First-principles data

* CaLa3Te4 in P63/mmc: HSE03 bulk modulus B0 52 GPa
* TiPt5 in Cmmm: GGA-PBEsol bulk modulus B0 270 GPa
* Mg2Sc2Co in I4/mmm: GGA-PBEsol bulk modulus B0 55 GPa
* HgZn3Te4 in Pmm2: PET-OMat-S (machine-learned potential) bulk modulus B0 40 GPa
* CoNiInSb in Pmma: GGA-PBEsol bulk modulus B0 126 GPa
* Cd8TeSe4S3 in P3m1: PET-OMAD-S+D3(BJ) (machine-learned potential) bulk modulus B0 57 GPa
* Cs2TiBr5I in I4mm: PET-MAD-S 1.6 (machine-learned potential) bulk modulus B0 11 GPa
* CdAt2 in R-3m: PET-MAD-S 1.6+D3(BJ) (machine-learned potential) bulk modulus B0 18 GPa
* LaNiRhSn2 in P4/nmm: GGA-PBEsol bulk modulus B0 114 GPa
* YAuSi in Pnma: GGA-PBEsol bulk modulus B0 113 GPa
* Li2TlAsS4 in I-42m: GGA-PBEsol bulk modulus B0 31 GPa
* Cu4Ni2InSn in Imma: PET-OMat-S (machine-learned potential) bulk modulus B0 127 GPa
* Cu7Ag in P-6m2: EAM (force field) bulk modulus B0 136 GPa
* PoSe3 in Im-3m: GGA-PBEsol bulk modulus B0 72 GPa
* MgZrCo2 in Fm-3m: EAM (force field) bulk modulus B0 136 GPa
* MgZnAgF5 in Cmc21: PET-MAD-S 1.6 (machine-learned potential) bulk modulus B0 73 GPa
* Sn5Ge4Si in Cm: MACE-MPA-0 (machine-learned potential) bulk modulus B0 46 GPa
* BaGaSnSb3 in P21/m: PET-OMAD-S (machine-learned potential) (remark: doubtful: it relaxed to a cell whose proportions differ from the given one's by over 8%) bulk modulus B0 27 GPa
* Y5NiAu4 in P4/mmm: GGA-PBEsol bulk modulus B0 96 GPa
* CsRb2Au3Sb2 in R-3m: PET-OMat-S (machine-learned potential) bulk modulus B0 15 GPa
* La6As2S in C2/m: r²SCAN bulk modulus B0 47 GPa
* ScMo2AlIn3 in Fmm2: r²SCAN bulk modulus B0 126 GPa
* Cd3ZnTe4 in I-42m: GGA-PBEsol bulk modulus B0 44 GPa
* Sc6GeTe5 in C2/m: r²SCAN bulk modulus B0 65 GPa